Computed values

Formula  Space group  System  Method  Remark  Result
Ba2BiNbO6  R-3  -  r²SCAN+rVV10  -  magnetic moment per atom 0.00 μB/atom
RuCuO4  Pnc2  -  r2SCAN  -  maximum magnetic moment on an individual atom 1.03 Bohr magnetons; spontaneous magnetization 0.00 T; spin polarization ratio at the Fermi energy (absolute value) 0.00 %
SrDy2O4  Fd-3m  (100) surface  r2SCAN  -  surface energy per unit area 1.18 J/m2
TmLaO3  Pnma  -  r2SCAN  -  bulk modulus 156 GPa
La2Si3O9  P63/m  -  HSE06, with r²SCAN's spin-orbit correction  -  calculated energy gap of the photodiode's absorbing layer 6.11 eV
MgSiP2  I-42d  temperature: 300  Boltzmann equation in PET-MAD, on a structure that the potential relaxed and DFT didn't  -  average lattice thermal conductivity at 300 K from the Boltzmann transport equation with a machine-learned potential 29.56 W m⁻¹ K⁻¹; maximum directional lattice thermal conductivity κ_lat at T = 300 K (BTE with MLIP force constants) 30.05 W m⁻¹ K⁻¹; lattice contribution to the thermal conductivity at 300 K, minimized over direction (Boltzmann equation, ML interatomic potential) 28.57 W m⁻¹ K⁻¹; κL anisotropy (max/min) at 300 K from the phonon BTE with an ML potential 1.05; mean phonon thermal conductivity κph at 300 K for isotopically pure material (Boltzmann transport, machine-learned force field) 30.28 W m⁻¹ K⁻¹; mean frequency-normalised phonon linewidth at 300 K from MLIP-based Boltzmann transport 0.54 %
InZn2AgSe4  I-42m  -  an optimally tuned hybrid (PBE-based)  -  tuned amount of Fock exchange in the short range 32.3 %; spread of the WF selected for tuning 2.73 Å²
BiBa6P3(0 0 1)  P21/m  -  r²SCAN+rVV10  may be polar  surface energy per unit area 0.61 J/m2